Relaxed structures from a DFT study of C on O's site next to Sc on Hf's site in HfO2 (P21/c)

They can include metastable forms and reference structures, such as a clean host or a free molecule. Learned potentials proposed many of the starting structures, and made any amorphous part.

A periodic cell (CHf47O95Sc, charge +1, net moment 2 μB), relaxed in DD-r2SCAN (22% exact exchange):
144
Lattice="-4.2408 10.328 -5.2028 4.2408 10.328 5.2028 11.0645 -5.164 -5.2028" pbc="T T T"
Hf 7.723 7.621 -8.927
O 6.264 6.418 -7.893
O 6.622 3.913 -7.681
O 6.572 9.14 -7.749
O 8.422 1.778 -6.951
O 3.361 6.87 -7.002
Hf 5.057 2.8 -6.722
Hf -0.033 7.968 -6.715
Hf 5.059 7.954 -6.73
C 8.202 7.628 -6.492
Hf 7.284 0.216 -6.264
Hf 2.173 5.368 -6.286
Hf 2.179 10.542 -6.299
Hf 7.167 10.565 -6.317
Hf 7.238 5.368 -6.222
O 9.046 4.462 -6.105
O 8.607 8.812 -6.079
O 9.009 -0.844 -6.03
O 3.898 4.291 -6.006
O -1.201 9.491 -5.996
O 3.901 9.474 -6.036
O 10.815 -3.83 -5.315
O 10.813 1.328 -5.313
O 5.718 1.359 -5.305
O 0.609 6.495 -5.31
O 5.673 6.498 -5.292
O 10.877 6.487 -5.3
O 10.787 11.639 -5.304
O 0.614 11.657 -5.316
O 5.717 11.666 -5.331
O 6.222 3.873 -5.109
O 1.104 9.001 -5.099
O 6.157 9.013 -5.091
O 8.063 11.117 -4.496
O 7.992 0.839 -4.372
O 2.902 6.017 -4.393
O 2.922 11.182 -4.413
O 7.977 5.965 -4.322
O -2.208 11.191 -4.289
Hf 9.716 -0.198 -4.142
Hf 4.62 4.965 -4.108
Hf 9.759 4.983 -4.131
Hf -0.455 10.123 -4.115
Hf 4.617 10.103 -4.112
Hf 9.76 15.282 -4.117
Hf 9.788 10.134 -4.031
Hf 6.85 2.387 -3.68
Hf 11.956 2.358 -3.696
Hf 1.741 7.537 -3.685
Hf 6.852 7.549 -3.676
Hf 11.949 7.528 -3.698
Hf 1.784 12.705 -3.712
Hf 6.874 12.679 -3.702
Hf 11.969 12.712 -3.673
O 8.602 3.424 -3.464
O 8.579 -1.753 -3.437
O 3.468 3.438 -3.406
O -1.612 8.582 -3.425
O 3.464 8.604 -3.407
O 8.577 8.625 -3.392
O 3.512 13.75 -3.433
O 8.593 13.741 -3.429
O -1.596 13.763 -3.386
O 5.287 1.253 -2.711
O 10.37 1.281 -2.713
O 0.17 6.428 -2.704
O 5.285 6.42 -2.704
O 10.383 6.423 -2.713
O 0.238 11.565 -2.727
O 5.303 11.571 -2.725
O 10.398 11.56 -2.695
O 5.286 16.736 -2.703
O 5.778 -1.257 -2.495
O 0.662 3.918 -2.504
O 5.775 3.917 -2.508
O 10.89 3.918 -2.499
O 0.674 9.074 -2.494
O 5.77 9.068 -2.486
O 10.887 9.075 -2.481
O 5.805 14.223 -2.503
O 0.773 14.273 -2.533
O 12.73 1.592 -1.823
O 2.474 1.728 -1.768
O 7.581 1.75 -1.795
O 2.488 6.885 -1.802
O 7.575 6.915 -1.777
O 12.686 6.883 -1.806
O 7.616 12.008 -1.841
O 2.498 12.054 -1.795
O 2.481 17.236 -1.774
Sc -0.607 13.078 -1.591
Hf -0.901 2.788 -1.541
Hf 4.207 2.791 -1.521
Hf 9.298 2.824 -1.541
Hf 4.212 7.948 -1.513
Hf -0.894 7.974 -1.52
Hf 9.306 7.954 -1.507
Hf 4.219 13.117 -1.525
Hf 1.315 0.211 -1.066
Hf 1.325 5.383 -1.094
Hf 6.422 5.383 -1.086
Hf 11.536 5.368 -1.079
Hf 1.346 10.528 -1.078
Hf 6.422 10.531 -1.08
Hf 1.331 15.715 -1.084
O 3.04 4.302 -0.81
O 8.158 4.337 -0.833
O 13.245 4.278 -0.799
O 3.05 9.454 -0.794
O 8.15 9.473 -0.799
O 3.046 14.637 -0.814
O 4.86 6.492 -0.104
O 9.975 6.492 -0.105
O 4.861 11.653 -0.114
O 0.243 3.837 0.09
O 5.352 3.831 0.084
O 10.451 3.824 0.101
O 0.229 8.982 0.099
O 5.351 8.994 0.119
O 10.446 9.003 0.11
O 0.149 14.213 0.083
O 5.343 14.159 0.103
O 0.247 19.318 0.119
O 2.06 6.022 0.788
O 7.162 6.018 0.817
O 12.276 6.01 0.815
O 2.076 11.182 0.819
O 7.163 11.199 0.803
O 2.035 16.339 0.83
Hf 3.787 4.945 1.077
Hf 8.892 4.953 1.079
Hf 3.783 10.108 1.094
Hf 8.878 10.12 1.085
Hf 3.776 15.282 1.08
Hf 5.998 7.532 1.524
Hf 11.094 7.528 1.517
Hf 5.989 12.698 1.521
O 2.601 8.595 1.809
O 7.712 8.613 1.803
O 2.601 13.766 1.774
O 4.427 6.418 2.497
O 4.428 11.58 2.495
O 4.905 9.078 2.729
Hf 3.344 7.939 3.684

A periodic cell (CHf47O95Sc, charge +3), relaxed in r2SCAN:
144
Lattice="-4.2421 10.3633 -5.2226 4.2421 10.3633 5.2226 11.0983 -5.1817 -5.2226" pbc="T T T"
Hf 7.696 7.622 -9.018
O 6.329 6.472 -7.888
O 6.569 3.868 -7.754
O 6.702 9.099 -7.731
O 3.4 6.906 -7.019
O 8.437 1.883 -6.913
Hf -0.014 8.007 -6.734
Hf 5.093 8.007 -6.74
O 9.077 5.002 -6.371
Hf 7.3 0.22 -6.3
Sc 6.874 5.212 -6.314
Hf 2.201 5.398 -6.323
Hf 2.188 10.583 -6.319
Hf 7.318 10.576 -6.313
O 9.05 -0.811 -6.069
C 8.987 6.283 -6.075
O 3.921 9.516 -6.054
O 3.955 4.343 -6.048
O 9.014 9.42 -6.011
O -1.201 9.512 -5.999
O 5.733 11.709 -5.351
O 10.838 -3.84 -5.333
O 5.719 1.318 -5.328
O 10.882 1.313 -5.349
O 0.628 6.524 -5.329
O 10.906 6.54 -5.289
O 0.618 11.694 -5.322
O 10.848 11.702 -5.325
O 5.712 6.531 -5.245
O 6.172 3.813 -5.075
O 1.125 9.045 -5.114
O 6.221 9.054 -5.126
O 8.292 6.367 -4.923
O 8.038 0.867 -4.394
O 2.908 6.033 -4.397
O 2.938 11.24 -4.426
O 8.052 11.227 -4.432
O -2.206 11.241 -4.327
Hf 9.749 -0.196 -4.144
Hf 4.603 4.963 -4.084
Hf 9.763 10.145 -4.128
Hf -0.466 10.172 -4.118
Hf 4.638 10.165 -4.146
Hf 9.768 15.307 -4.138
Hf 9.903 4.948 -4.006
Hf 12.006 2.331 -3.703
Hf 6.843 2.361 -3.69
Hf 1.778 7.583 -3.723
Hf 6.805 7.642 -3.673
Hf 12.029 7.584 -3.666
Hf 1.781 12.745 -3.709
Hf 6.851 12.731 -3.718
Hf 11.976 12.753 -3.688
O 8.552 3.584 -3.509
O 8.631 -1.741 -3.433
O 3.459 3.447 -3.399
O -1.622 8.622 -3.413
O 3.499 8.633 -3.426
O 8.564 8.664 -3.397
O 3.486 13.837 -3.414
O 8.56 13.8 -3.441
O -1.662 13.76 -3.313
O 5.294 1.25 -2.716
O 10.403 1.267 -2.739
O 5.289 6.443 -2.686
O 10.438 6.421 -2.705
O 0.17 6.472 -2.715
O 5.281 11.599 -2.722
O 10.431 11.588 -2.708
O 0.194 11.651 -2.7
O 5.314 16.806 -2.716
O 5.805 -1.257 -2.504
O 5.777 3.919 -2.487
O 10.924 3.92 -2.502
O 0.687 3.953 -2.514
O 0.699 9.124 -2.506
O 5.81 9.072 -2.508
O 10.896 9.083 -2.493
O 0.727 14.332 -2.507
O 5.804 14.284 -2.506
O 7.706 6.741 -2.002
O 2.482 1.719 -1.78
O 7.619 1.745 -1.823
O 12.732 1.704 -1.819
O 2.485 6.908 -1.796
O 12.726 6.933 -1.775
O 7.585 12.046 -1.819
O 2.501 12.103 -1.791
O 2.511 17.285 -1.794
Hf -0.821 7.896 -1.61
Hf -0.887 2.814 -1.539
Hf 4.213 2.786 -1.509
Hf 9.33 2.801 -1.516
Hf 4.206 7.965 -1.504
Hf 9.327 7.984 -1.528
Hf 9.265 13.104 -1.535
Hf 4.237 13.179 -1.522
Hf -0.742 13.262 -1.493
Hf 1.32 0.206 -1.072
Hf 1.353 5.381 -1.092
Hf 6.439 5.382 -1.091
Hf 1.366 10.593 -1.105
Hf 6.412 10.562 -1.068
Hf 1.358 15.806 -1.064
Hf 11.574 5.408 -1.044
O 3.032 4.275 -0.761
O 8.154 4.289 -0.803
O 13.282 4.312 -0.798
O 8.11 9.42 -0.781
O 3.035 9.489 -0.809
O 3.059 14.693 -0.802
O 4.85 6.489 -0.094
O 9.994 6.526 -0.105
O 4.849 11.685 -0.105
O 0.237 3.841 0.082
O 5.359 3.842 0.12
O 10.469 3.853 0.099
O 0.081 9.018 0.073
O 5.339 9.012 0.111
O 10.479 9.042 0.106
O 0.28 14.237 0.121
O 5.375 14.2 0.099
O 0.25 19.392 0.123
O 2.062 6.003 0.83
O 12.309 6.048 0.833
O 7.211 6.104 0.756
O 2.032 11.19 0.835
O 7.177 11.234 0.797
O 2.065 16.412 0.86
Hf 3.797 4.955 1.104
Hf 8.904 4.974 1.085
Hf 3.78 10.145 1.103
Hf 8.889 10.132 1.09
Hf 3.807 15.331 1.067
Hf 6.004 7.559 1.529
Hf 11.117 7.567 1.529
Hf 5.991 12.724 1.527
O 2.593 8.625 1.79
O 7.708 8.661 1.836
O 2.641 13.805 1.783
O 4.433 6.445 2.509
O 4.417 11.624 2.508
O 4.909 9.115 2.731
Hf 3.355 7.979 3.697

A periodic cell (CHf47O95Sc, charge +2, net moment 1 μB), relaxed in r2SCAN:
144
Lattice="-4.2421 10.3633 -5.2226 4.2421 10.3633 5.2226 11.0983 -5.1817 -5.2226" pbc="T T T"
Hf 7.68 7.627 -9.027
O 6.34 6.47 -7.915
O 6.623 3.904 -7.742
O 6.711 9.104 -7.726
O 8.465 1.747 -6.997
O 3.414 6.89 -7.016
Hf 5.079 2.788 -6.759
Hf -0.007 8.005 -6.748
Hf 5.127 7.971 -6.742
Hf 7.277 0.205 -6.329
Sc 7.221 5.249 -6.312
Hf 2.194 5.395 -6.313
Hf 2.198 10.575 -6.327
Hf 7.329 10.567 -6.32
O 9.008 -0.849 -6.053
O 8.482 7.079 -6.085
O 3.928 9.498 -6.056
O 9.161 9.663 -6.145
O 3.918 4.309 -6.045
O 9.024 4.379 -5.977
O -1.196 9.505 -6.01
O 5.724 1.317 -5.352
O 10.84 -3.834 -5.346
O 10.848 1.343 -5.334
O 0.626 6.525 -5.338
O 5.747 6.477 -5.253
O 10.966 6.531 -5.327
O 0.621 11.696 -5.331
O 5.758 11.706 -5.333
O 10.85 11.694 -5.305
O 6.214 3.829 -5.102
O 1.123 9.036 -5.11
O 6.206 9.023 -5.124
C 8.536 6.911 -4.727
O 8.028 0.872 -4.419
O 2.914 6.031 -4.399
O 2.931 11.231 -4.424
O 7.999 11.062 -4.32
O -2.216 11.231 -4.325
Hf 4.632 10.167 -4.154
Hf 9.819 10.199 -4.213
Hf 9.739 -0.184 -4.145
Hf 4.616 4.925 -4.135
Hf 9.849 4.934 -4.136
Hf -0.461 10.165 -4.121
Hf 9.797 15.324 -4.121
O 8.734 8.117 -3.976
Hf 6.861 2.379 -3.693
Hf 11.998 2.363 -3.681
Hf 12.015 7.539 -3.695
Hf 1.753 7.566 -3.7
Hf 6.615 7.561 -3.67
Hf 1.767 12.74 -3.705
Hf 6.871 12.721 -3.7
Hf 12 12.749 -3.681
O 8.606 13.771 -3.474
O 8.64 -1.747 -3.422
O 3.468 3.424 -3.413
O 8.547 3.568 -3.405
O 3.505 8.618 -3.42
O -1.635 8.657 -3.391
O 3.482 13.822 -3.419
O -1.66 13.715 -3.325
O 5.299 1.237 -2.735
O 10.403 1.253 -2.724
O 5.219 6.397 -2.673
O 10.442 6.391 -2.703
O 0.18 6.455 -2.721
O 0.169 11.648 -2.703
O 5.293 11.6 -2.721
O 10.426 11.604 -2.736
O 5.325 16.796 -2.719
O 10.744 9.081 -2.554
O 5.813 -1.264 -2.511
O 0.681 3.935 -2.508
O 5.777 3.911 -2.49
O 10.923 3.903 -2.498
O 0.681 9.127 -2.494
O 5.795 9.09 -2.505
O 0.71 14.31 -2.511
O 5.805 14.27 -2.507
O 7.621 6.839 -1.949
O 2.489 1.71 -1.787
O 7.622 1.729 -1.813
O 2.475 6.922 -1.766
O 12.704 6.937 -1.782
O 2.504 12.094 -1.804
O 7.598 12.093 -1.8
O 2.519 17.284 -1.811
O 12.685 1.79 -1.737
Hf -0.908 2.818 -1.548
Hf 4.206 2.792 -1.513
Hf 9.337 2.815 -1.519
Hf 9.355 7.871 -1.512
Hf -0.914 8.015 -1.51
Hf 4.186 7.978 -1.481
Hf -0.768 13.225 -1.474
Hf 4.235 13.165 -1.519
Hf 1.322 0.205 -1.072
Hf 1.312 5.407 -1.093
Hf 6.422 5.369 -1.068
Hf 11.583 5.37 -1.072
Hf 1.359 10.582 -1.091
Hf 6.446 10.572 -1.093
Hf 1.371 15.786 -1.09
O 8.172 9.438 -0.932
O 3.014 4.283 -0.766
O 8.149 4.304 -0.788
O 13.321 4.353 -0.821
O 3.063 9.506 -0.802
O 3.069 14.692 -0.82
O 4.842 6.492 -0.077
O 9.99 6.508 -0.107
O 4.872 11.686 -0.107
O 5.346 3.846 0.119
O 0.211 3.857 0.08
O 10.475 3.851 0.11
O 0.261 9.028 0.126
O 5.371 9.011 0.106
O 10.479 9.001 0.094
O 0.303 14.217 0.098
O 5.366 14.201 0.11
O 0.255 19.386 0.115
O 12.307 6.028 0.835
O 7.203 6.081 0.775
O 2.093 11.21 0.845
O 7.19 11.202 0.787
O 2.076 16.425 0.81
O 2.029 5.987 0.864
Hf 3.761 4.943 1.117
Hf 8.903 4.953 1.098
Hf 3.807 10.142 1.103
Hf 8.913 10.131 1.061
Hf 3.805 15.342 1.085
Hf 6.004 7.555 1.524
Hf 11.141 7.552 1.537
Hf 5.995 12.716 1.521
O 2.636 8.602 1.793
O 7.736 8.641 1.787
O 2.602 13.834 1.793
O 4.431 6.437 2.52
O 4.425 11.622 2.505
O 4.937 9.113 2.729
Hf 3.358 7.988 3.699

A periodic cell (CHf47O95Sc, charge +1, net moment 2 μB), relaxed in r2SCAN:
144
Lattice="-4.2421 10.3633 -5.2226 4.2421 10.3633 5.2226 11.0983 -5.1817 -5.2226" pbc="T T T"
Hf 7.754 7.641 -8.96
O 6.281 6.438 -7.928
O 6.6 9.174 -7.776
O 6.654 3.927 -7.71
O 8.456 1.783 -6.976
O 3.38 6.894 -7.026
Hf 5.082 7.985 -6.754
Hf 5.082 2.817 -6.746
Hf -0.02 8 -6.739
C 8.228 7.632 -6.535
Hf 7.311 0.223 -6.287
Hf 2.186 5.392 -6.312
Hf 2.193 10.584 -6.325
Hf 7.189 10.607 -6.343
Hf 7.266 5.396 -6.249
O 9.037 -0.848 -6.054
O 9.075 4.473 -6.127
O 8.625 8.813 -6.1
O 3.917 9.505 -6.061
O 3.914 4.307 -6.031
O -1.196 9.523 -6.021
O 5.735 11.706 -5.355
O 10.843 -3.844 -5.339
O 10.843 1.332 -5.335
O 5.736 1.366 -5.327
O 0.615 6.518 -5.332
O 5.69 6.522 -5.313
O 10.908 6.508 -5.322
O 0.621 11.698 -5.339
O 10.817 11.68 -5.325
O 6.25 3.889 -5.126
O 1.119 9.032 -5.116
O 6.182 9.044 -5.107
O 8.091 11.153 -4.512
O 8.021 0.845 -4.386
O 2.918 6.039 -4.407
O 2.939 11.222 -4.429
O 8.009 5.994 -4.34
O -2.203 11.231 -4.308
Hf 9.746 -0.204 -4.156
Hf 4.64 4.979 -4.122
Hf 9.791 4.996 -4.145
Hf 4.635 10.132 -4.126
Hf -0.448 10.153 -4.13
Hf 9.791 15.329 -4.132
Hf 9.822 10.167 -4.041
Hf 6.869 2.392 -3.696
Hf 11.988 2.36 -3.712
Hf 11.981 7.549 -3.714
Hf 1.748 7.558 -3.7
Hf 6.872 7.572 -3.691
Hf 1.793 12.744 -3.728
Hf 6.896 12.716 -3.719
Hf 12.002 12.752 -3.689
O 8.6 -1.758 -3.451
O 8.623 3.44 -3.477
O 3.48 3.451 -3.422
O -1.613 8.613 -3.439
O 3.475 8.634 -3.421
O 8.6 8.658 -3.405
O -1.597 13.814 -3.4
O 3.523 13.798 -3.447
O 8.617 13.787 -3.445
O 5.3 1.257 -2.723
O 10.393 1.287 -2.726
O 0.172 6.449 -2.717
O 5.299 6.442 -2.716
O 10.408 6.445 -2.726
O 0.24 11.604 -2.74
O 5.317 11.61 -2.739
O 10.424 11.6 -2.704
O 5.298 16.793 -2.715
O 5.798 -1.261 -2.502
O 0.671 3.932 -2.512
O 5.796 3.932 -2.515
O 10.922 3.933 -2.506
O 0.683 9.107 -2.501
O 5.79 9.1 -2.492
O 10.921 9.107 -2.486
O 0.784 14.324 -2.541
O 5.826 14.272 -2.511
O 12.765 1.595 -1.827
O 2.485 1.734 -1.774
O 7.603 1.756 -1.801
O 2.499 6.908 -1.807
O 7.598 6.938 -1.782
O 12.721 6.906 -1.811
O 2.509 12.095 -1.8
O 7.639 12.05 -1.845
O 2.491 17.295 -1.779
Sc -0.604 13.123 -1.597
Hf -0.899 2.802 -1.544
Hf 4.221 2.806 -1.525
Hf 9.323 2.84 -1.546
Hf -0.892 8.006 -1.524
Hf 4.226 7.98 -1.516
Hf 9.332 7.987 -1.511
Hf 4.233 13.167 -1.529
Hf 1.318 0.217 -1.072
Hf 1.329 5.406 -1.1
Hf 6.436 5.406 -1.091
Hf 11.563 5.392 -1.085
Hf 1.35 10.568 -1.084
Hf 6.438 10.573 -1.086
Hf 1.334 15.774 -1.089
O 3.047 4.317 -0.815
O 13.273 4.291 -0.805
O 8.175 4.352 -0.837
O 3.057 9.487 -0.798
O 8.167 9.506 -0.803
O 3.052 14.686 -0.818
O 4.868 6.515 -0.106
O 9.994 6.515 -0.108
O 4.87 11.694 -0.117
O 0.246 3.849 0.092
O 5.368 3.844 0.087
O 10.478 3.836 0.104
O 0.234 9.012 0.102
O 5.367 9.024 0.123
O 10.472 9.034 0.114
O 5.359 14.207 0.105
O 0.149 14.262 0.087
O 0.252 19.383 0.12
O 2.066 6.043 0.793
O 7.18 6.039 0.822
O 12.304 6.03 0.82
O 2.081 11.221 0.825
O 7.18 11.238 0.808
O 2.041 16.396 0.834
Hf 3.796 4.958 1.083
Hf 8.913 4.965 1.085
Hf 3.792 10.138 1.101
Hf 8.898 10.15 1.092
Hf 3.785 15.33 1.086
Hf 11.115 7.549 1.521
Hf 6.008 7.553 1.528
Hf 6 12.737 1.525
O 2.602 8.625 1.815
O 7.725 8.643 1.809
O 2.602 13.813 1.779
O 4.43 6.439 2.505
O 4.432 11.619 2.501
O 4.915 9.11 2.742
Hf 3.347 7.971 3.7
